DFT results

crystal & space group & method & directional harmonic mean hole mass ⟨1/mh*⟩⁻¹ [m0] \\
\hline
SnSi5Ge6 & C2 & AM05 & 0.120 \\